Simulation summary

* chalcopyrite AgAlS2 (I-42d): PET-OMAD-S (machine-learned potential) elastic stiffness c44 20.47 GPa, Poisson's ratio (Hill) 0.380, longitudinal wave velocity of the polycrystalline aggregate 4.907 km/s, transverse sound velocity v_t of the polycrystalline aggregate 2.158 km/s, Debye temperature derived from elastic moduli 264.1 K
* rocksalt ScSb: GGA-PBEsol elastic stiffness c44 22.88 GPa, Poisson's ratio (Hill) 0.280, longitudinal wave velocity of the polycrystalline aggregate 4.639 km/s, transverse sound velocity v_t of the polycrystalline aggregate 2.564 km/s, Debye temperature derived from elastic moduli 292.9 K
* zincblende CdTe: GGA-PBEsol elastic stiffness c44 19.70 GPa, Poisson's ratio (Hill) 0.348, longitudinal wave velocity of the polycrystalline aggregate 3.231 km/s, transverse sound velocity v_t of the polycrystalline aggregate 1.558 km/s, Debye temperature derived from elastic moduli 160.4 K; vs observed: C44 = 20.4 GPa (cubic), Poisson's ratio = 0.41 (zincblende), longitudinal speed of sound = 3.08 km/s, transverse speed of sound = 1.7 km/s (zincblende, 300 K), Debye temperature = 162 K (cubic, 300 K)
* HfNiSi (F-43m): GGA-PBEsol elastic stiffness c44 94.76 GPa, Poisson's ratio (Hill) 0.262, longitudinal wave velocity of the polycrystalline aggregate 5.598 km/s, transverse sound velocity v_t of the polycrystalline aggregate 3.179 km/s, Debye temperature derived from elastic moduli 421.1 K
* InYAl2N4 (I-4): PET-MAD-S 1.6 (machine-learned potential) elastic stiffness c44 109.5 GPa, Poisson's ratio (Hill) 0.321, longitudinal wave velocity of the polycrystalline aggregate 7.030 km/s, transverse sound velocity v_t of the polycrystalline aggregate 3.609 km/s, Debye temperature derived from elastic moduli 508.4 K
* TiMo3 (P4/mmm): EAM (force field) elastic stiffness c44 106.4 GPa, Poisson's ratio (Hill) 0.295, longitudinal wave velocity of the polycrystalline aggregate 6.391 km/s, transverse sound velocity v_t of the polycrystalline aggregate 3.447 km/s, Debye temperature derived from elastic moduli 455.1 K
* L12 AuCu3 (Pm-3m): GGA-PBEsol elastic stiffness c44 79.98 GPa, Poisson's ratio (Hill) 0.352, longitudinal wave velocity of the polycrystalline aggregate 4.412 km/s, transverse sound velocity v_t of the polycrystalline aggregate 2.111 km/s, Debye temperature derived from elastic moduli 301.9 K; vs observed: C44 = 66.3 GPa (fcc, single crystal, ordered), Debye temperature = 284 K
* Al3PAs2 (P3m1): PET-OMAD-S (machine-learned potential) elastic stiffness c44 32.31 GPa, Poisson's ratio (Hill) 0.280, theoretical Vickers hardness (H_v, empirical model) 5.610 GPa, longitudinal wave velocity of the polycrystalline aggregate 6.084 km/s, transverse sound velocity v_t of the polycrystalline aggregate 3.362 km/s, Debye temperature derived from elastic moduli 397.8 K
* AuAgIn (F-43m): GGA-PBEsol elastic stiffness c44 1.89 GPa, Drude ħω_p (rms average over x, y and z) 8.060 eV, directionally averaged resistivity–mean free path product 9.165 10⁻¹⁶ Ω m², Poisson's ratio (Hill) 0.491, longitudinal wave velocity of the polycrystalline aggregate 2.905 km/s, transverse sound velocity v_t of the polycrystalline aggregate 0.395 km/s
* TaSiC2 (P-4m2): PET-OMAD-S (machine-learned potential) elastic stiffness c44 64.51 GPa, Poisson's ratio (Hill) 0.345, longitudinal wave velocity of the polycrystalline aggregate 6.123 km/s, transverse sound velocity v_t of the polycrystalline aggregate 2.978 km/s, Debye temperature derived from elastic moduli 433.0 K
* HfZr2N3 (P-3m1): PET-OMat-S (machine-learned potential) elastic stiffness c44 162.0 GPa, Poisson's ratio (Hill) 0.268, longitudinal wave velocity of the polycrystalline aggregate 6.685 km/s, transverse sound velocity v_t of the polycrystalline aggregate 3.762 km/s, Debye temperature derived from elastic moduli 544.6 K
* B2 CoGa (Pm-3m): r²SCAN elastic stiffness c44 125.6 GPa, Poisson's ratio (Hill) 0.319, longitudinal wave velocity of the polycrystalline aggregate 5.815 km/s, transverse sound velocity v_t of the polycrystalline aggregate 3.001 km/s, Debye temperature derived from elastic moduli 443.2 K